At the r2SCAN level, tetragonal Ti4CrFeC4H2 (P4mm, no. 99) shows an E_form of -0.61 eV atom⁻¹. According to r²SCAN+rVV10, monoclinic Mg5CrAs4 (Pm, no. 6) has a ρ_calc of 3.82 g/cm3, an E_coh of 3.12 eV atom⁻¹ and a N(EF) of 0.224 per eV per atom.